Calculated properties

Calculations on a freestanding (001)-oriented monoclinic Hf0.5Zr0.5O2 (P21/c) thin film with a thickness of 6 cation layers (Hf and Zr in alternate planes, 2×1 cell, bare, doped with 1 Be for Hf and 1 O vacancy per 53 Å² cell, dopants in the second cation layer at the face with the lower vacuum level before doping) with one-shot HSE06 on r2SCAN+rVV10 orbitals and geometries (remark: not checked against measurements) yield a Be solution energy with wurtzite BeO as the Be source and monoclinic HfO2 as the sink of 1.539 eV per Be.